First-principles data

- Ca2Cu3Sn4Zn (space group P-4m2): r2SCAN meta-GGA ε1 at 633 nm 1.1, absorptive part ε2 of the complex permittivity for 633 nm light 12
- Fe3GeMo2 (space group R-3m): r2SCAN meta-GGA ε1 at 633 nm 1.3, absorptive part ε2 of the complex permittivity for 633 nm light 27
- CdGeBi2 (space group I-42d): r2SCAN+rVV10 ε1 at 633 nm 9.6, absorptive part ε2 of the complex permittivity for 633 nm light 12
- CoRhIr2 (space group I4/mmm): r2SCAN meta-GGA ε1 at 633 nm -23, absorptive part ε2 of the complex permittivity for 633 nm light 46
- CoHf6P2 (space group P-62m): r2SCAN meta-GGA ε1 at 633 nm -0.83, absorptive part ε2 of the complex permittivity for 633 nm light 24
- Ag6BiIn (space group Pmm2): r2SCAN meta-GGA ε1 at 633 nm -16, absorptive part ε2 of the complex permittivity for 633 nm light 20
- Mg2PdRh (space group P4/mmm): r2SCAN meta-GGA ε1 at 633 nm -7.6, absorptive part ε2 of the complex permittivity for 633 nm light 18
- HfRu2Sc (space group P4/mmm): r2SCAN meta-GGA ε1 at 633 nm 5.5, absorptive part ε2 of the complex permittivity for 633 nm light 20